DFT results

The band of the Hf-Cl stretch of Cl bonded to Hf (mixed with the skeletal bend at Ge bonded to four O; the lower in wavenumber of 2 such; one mode per cell) at the reacting site after the step Ge-O-H* + HfCl4 → Ge-O-HfCl3* + HCl (earlier: GeCl4 binds at O-H and loses Cl as HCl, then H2O replaces the grafted group's Cl with OH, releasing HCl (three times)) on Q³ α-cristobalite SiO2(101) surface (4.9 SiOH nm⁻²) (cell area 1.6 nm²) was studied in r²SCAN+rVV10 (remark: the product may have lower forms), where its ⟨d⟩ of the stretching bonds equals 2.420 Å and its Cartesian force constant of the bonded pair projected onto the bond axis equals 8.5 eV/Å².